Computed values

Formula & Space group & System & Theory & Result \\
\hline
Pb$_{7}$Sn$_{3}$ & C2/m & (001) biaxial strain, ε = +2% & r²SCAN & DOS within ~0.2 eV of E$_{F}$ 0.490 states/eV per atom; avg. in-plane stress (+ = tension) 1.347 GPa \\
Rh$_{3}$NiGa$_{2}$ & Cmmm & - & LDA & magnetic moment per atom 0.12 μB/atom \\
K$_{3}$NaN$_{4}$Cl$_{2}$ & Cm & - & HSE06 & mean atomic volume 22.5 Å^3/atom \\
Si$_{4}$C$_{3}$Ge & I$\bar{4}$2m & uniaxial strain ∥ [110]: +1% & r²SCAN & mean atomic volume 12.6 Å^3/atom \\
In$_{4}$BNP$_{4}$ & R3m & - & PET-OMAD-S (machine-learned potential) & stiffness matrix element C44 31.18 GPa; ν (Hill average) 0.317; H$_{V}$ (empirical estimate) 5.022 GPa; longitudinal sound velocity v$_{l}$ (polycrystalline) 5.010 km s⁻¹; polycrystalline shear wave velocity 2.594 km s⁻¹; elastic Debye temperature θ$_{D}$ 316.3 K \\
Fr$_{2}$LiScBr$_{2}$Cl$_{4}$ & I4/mmm & - & r2SCAN+SOC & formation enthalpy -2.27 eV per atom \\
Hg$_{6}$SSe$_{2}$Te$_{3}$ & P3m1 & at the lattice parameters of Cd$_{6}$SSe$_{2}$Te$_{3}$ & r²SCAN & calculated E$_{gap}$ 0.00 eV \\
ordered In$_{0.25}$Ga$_{0.25}$Al$_{0.5}$N & I-42m, No. 121 & (001) plane strained biaxially by +2.4%, remaining dimensions unchanged & GGA-PBEsol & strain energy E$_{s}$ 15.37 meV atom⁻¹; avg. in-plane stress (+ = tension) 8.711 GPa \\